We ran DFT (r2SCAN) on MoAu$_{4}$ (#139) and found that its density is 17.27 g/cm³, its mean distance to the nearest neighbour is 2.834 Å, its lattice constant a is 2.834 Å, its lattice constant c is 21.17 Å and its mean distance from the Au site to its 12 nearest neighbours is 2.901 Å.
When PtNiCu$_{3}$Al$_{5}$ (#99) is calculated with DFT (PBEsol), the density is 7.446 g/cm³, the mean distance to the nearest neighbour is 2.543 Å, the lattice constant a is 2.958 Å, the lattice constant c is 14.76 Å and the mean distance from the Pt site to its 8 nearest neighbours is 2.633 Å.
We ran DFT (r2SCAN) on Ni$_{5}$Cu$_{3}$In$_{4}$ (#156) and found that its density is 9.384 g/cm³, its mean distance to the nearest neighbour is 2.576 Å, its lattice constant a is 4.260 Å, its lattice constant c is 10.62 Å and its mean distance from the Cu site to its 14 nearest neighbours is 2.793 Å.
When Sn2GeSiP4 (I-4) is calculated with DFT (r2SCAN), the density is 4.326 g/cm³, the mean distance to the nearest neighbour is 2.404 Å, the lattice constant a is 6.584 Å, the lattice constant c is 8.182 Å and the mean distance from the Sn site to its 4 nearest neighbours is 2.833 Å.
We ran DFT (r2SCAN) on ZnGaAlSe4 (I-4) and found that its density is 4.681 g/cm³, its mean distance to the nearest neighbour is 2.414 Å, its lattice constant a is 5.569 Å, its lattice constant c is 10.93 Å and its mean distance from the Se site to its 3 nearest neighbours is 2.430 Å.
We ran DFT (r2SCAN) on Hf$_{3}$SiO (#63) and found that its density is 12.26 g/cm³, its mean distance to the nearest neighbour is 2.345 Å, its lattice constant a is 3.430 Å, its lattice constant b is 10.96 Å, its lattice constant c is 8.351 Å and its mean distance from the Hf site to its 2 nearest neighbours is 2.296 Å.
When Hg4PbSe2Te3 (R3m) is calculated with DFT (r2SCAN), the density is 7.295 g/cm³, the mean distance to the nearest neighbour is 2.798 Å, the lattice constant a is 4.590 Å, the lattice constant c is 58.02 Å and the mean distance from the Pb site to its 4 nearest neighbours is 3.019 Å.
When PbSrBiSbO6 (F-43m) is calculated with hybrid DFT (HSE06), the density is 7.881 g/cm³, the mean distance to the nearest neighbour is 2.208 Å, the lattice constant a is 8.472 Å and the mean distance from the Pb site to its 12 nearest neighbours is 2.999 Å.
We ran hybrid DFT (HSE06) on cadmium metatantalate (#12) and found that its density is 7.812 g/cm³, its mean distance to the nearest neighbour is 1.915 Å, its lattice constant a is 9.989 Å, its lattice constant b is 3.797 Å, its lattice constant c is 7.105 Å and its β of the conventional cell is 115.9 °.
When MnN2Se2 (P-3m1) is calculated with r2SCAN+rVV10, the density is 3.735 g/cm³, the mean distance to the nearest neighbour is 1.929 Å, the lattice constant a is 3.532 Å, the lattice constant c is 9.914 Å and the mean distance from the Se site to its 3 nearest neighbours is 2.476 Å.
When ZrPt$_{3}$S$_{8}$ (#164) is calculated with r2SCAN+D3(BJ), the density is 6.639 g/cm³, the mean distance to the nearest neighbour is 2.430 Å, the lattice constant a is 3.575 Å, the lattice constant c is 21.08 Å and the mean distance from the Zr site to its 6 nearest neighbours is 2.543 Å.
When YCuP$_{2}$Se$_{6}$ (#163) is calculated with r2SCAN+D3(BJ), the density is 4.686 g/cm³, the mean distance to the nearest neighbour is 2.308 Å, the lattice constant a is 6.462 Å, the lattice constant c is 13.49 Å and the mean distance from the Y site to its 6 nearest neighbours is 2.864 Å.